Calculated properties

Q: What does rev-vdW-DF2 give for the reaction CoO(EtCp)* → Co(EtCp)* + O* on Co(0001)?
A: The Co-O distance in the transition state (breaking bond) is 2.47 Å, the magnitude of the transition state's imaginary frequency (rigid slab) is 129 cm-1, the net Bader charge on the adsorbate in the transition state is -0.68 e and the zero-point correction to the forward barrier is -0.04 eV.